First-principles data

| crystal | case | method | remark | minimum Cl(molecule)–W(surface) distance [angstrom] | minimum Hf(molecule)–W(surface) distance [angstrom] | h(Hf) of the precursor above the uppermost heavy atom of the unperturbed layer [angstrom] | q_Bader of the adsorbed molecule [e] |
|---|---|---|---|---|---|---|---|
| clean W(110) surface | HfCl4 adsorbed on a full inhibitor layer of trimethoxy(phenyl)silane (bound by SiPh(OMe)3 → SiC9H13O3* + ½ H2; 1.3 per nm²), 1.48 nm² periodic slab model | r2SCAN+rVV10 | the inhibitors move aside, over an unknown barrier | 2.53 | 2.87 | -2.6 | -0.78 |